First-principles data

DFT (LDA) run on LiBiO3 (R-3), on the lattice of LiNbO3 (remark: doubtful) finished: orientationally averaged effective hole mass (harmonic average) = 2.676 m₀
DFT-r2SCAN run on Al3Ga2InN6 (Cm, #8), +0.5% [001] uniaxial strain finished: orientationally averaged effective hole mass (harmonic average) = 0.753 m₀, ΔE vs. the undeformed cell = 0.322 meV per atom, uniaxial tensile stress (negative in compression) = 1.690 GPa
DFT-PBE run on Li2SrGeS4 (I-42m), -1.6% biaxial strain in the (001) plane finished: orientationally averaged effective hole mass (harmonic average) = 0.798 m₀
TPSS run on Ag2NbO6Ta (R3, #146), +2.4% equibiaxial strain in (0001) finished: orientationally averaged effective hole mass (harmonic average) = 2.191 m₀
rSCAN run on AuCs3S (P63/mmc, #194) finished: orientationally averaged effective hole mass (harmonic average) = 3.581 m₀
r2SCAN+D3(BJ) run on Se (P3121, #152), -1% [11-20] uniaxial strain (remark: doubtful: it relaxed to a cell whose proportions differ from the given one's by over 8%) finished: orientationally averaged effective hole mass (harmonic average) = 0.367 m₀, ΔE vs. the undeformed cell = 0.172 meV per atom, uniaxial tensile stress (negative in compression) = -0.120 GPa; vs lab value: unstrained Se (trigonal, P3121): hole mass = 1.4 m_e (density-of-states)
DFT-PBE run on AlO6Y3 (Cm, #8) (remark: doubtful) finished: orientationally averaged effective hole mass (harmonic average) = 2.761 m₀
DFT (LDA) run on monoclinic ZrO2 (P21/c), -2.25% biaxial strain in the (010) plane finished: orientationally averaged effective hole mass (harmonic average) = 1.242 m₀, ΔE vs. the undeformed cell = 9.101 meV per atom, average in-plane stress (σxx + σyy)/2 (tensile > 0) = -5.700 GPa
DFT-PBEsol run on AlGa4In2ScSe12 (P1, #1), +1.5% equibiaxial strain in (010) finished: orientationally averaged effective hole mass (harmonic average) = 0.695 m₀, ΔE vs. the undeformed cell = 1.764 meV per atom, average in-plane stress (σxx + σyy)/2 (tensile > 0) = 0.807 GPa
DFT-PBEsol run on ordered Sn0.5Si0.5O2 (Cmmm, #65), sheared by +4.5% between the [010] and [100] axes finished: orientationally averaged effective hole mass (harmonic average) = 1.517 m₀, ΔE vs. the undeformed cell = 3.909 meV per atom, shear stress τ = 2.820 GPa
DFT-PBE run on Al4P2AsSb (Cm) finished: orientationally averaged effective hole mass (harmonic average) = 0.271 m₀, arithmetic mean of the Voigt and Reuss shear moduli = 39.49 GPa, modulus of elasticity (Hill average) = 99.32 GPa, ν_VRH = 0.257, Vickers hardness (empirical model) = 5.964 GPa
r2SCAN+rVV10 run on BrMoTe4 (P-1, #2) (remark: doubtful) finished: orientationally averaged effective hole mass (harmonic average) = 0.834 m₀
r2SCAN+D3(BJ)-ATM run on Ba3O9SnTi2 (Cmmm, #65) (remark: doubtful) finished: orientationally averaged effective hole mass (harmonic average) = 1.236 m₀
GLLB-SC run on ordered MoSe0.75Te1.25 (Pm, #6) finished: orientationally averaged effective hole mass (harmonic average) = 1.455 m₀
DFT-PBEsol run on LiBiV2O7 (C2), -0.8% uniaxial strain along [001] finished: orientationally averaged effective hole mass (harmonic average) = 1.388 m₀, ΔE vs. the undeformed cell = 0.257 meV per atom, uniaxial tensile stress (negative in compression) = -0.646 GPa
DFT-PBEsol run on CaMg2Sb2 (P-3m1, #164) finished: orientationally averaged effective hole mass (harmonic average) = 0.204 m₀, arithmetic mean of the Voigt and Reuss shear moduli = 27.45 GPa, modulus of elasticity (Hill average) = 67.82 GPa, C11 = 82.72 GPa, C12 = 29.68 GPa
DFT-r2SCAN run on Cl2CsIn (Cmcm, #63) finished: orientationally averaged effective hole mass (harmonic average) = 0.636 m₀
vdW-DF run on Cu4ClI3 (Cm) finished: orientationally averaged effective hole mass (harmonic average) = 0.744 m₀
PW91 run on ordered Sn0.5Ge0.5N (Ima2, #46) finished: orientationally averaged effective hole mass (harmonic average) = 0.608 m₀
GFN1-xTB (tight binding) run on HfSi7C8 (P3m1) (remark: doubtful) finished: orientationally averaged effective hole mass (harmonic average) = 1.440 m₀
DFT-PBEsol run on AlN2Y (Pm, #6) finished: orientationally averaged effective hole mass (harmonic average) = 0.564 m₀
LAK run on Ba4O15PbSn5 (P4/mmm, #123), sheared by +6.75% between the [100] and [001] axes (remark: doubtful) finished: orientationally averaged effective hole mass (harmonic average) = 1.104 m₀
WC run on Cs2FeGaS4 (C2, #5) (remark: doubtful) finished: orientationally averaged effective hole mass (harmonic average) = 2.878 m₀
DFT-PBE run on YNbO4 (Cmmm), at 1.5 GPa finished: orientationally averaged effective hole mass (harmonic average) = 2.390 m₀